Computed values

PBE+D3(BJ) run on In4TeSeS2 in P3m1 finished: a-axis lattice constant = 4.031 Å, unit-cell edge length c = 16.50 Å, mass density = 5.220 g cm⁻³, average nearest-neighbor distance = 2.649 Å